DFT results

Calculations on NiScGa2S5 (P3m1) with r2SCAN with spin-orbit coupling yield an average spin splitting at the Fermi level (r2SCAN) of 68 meV.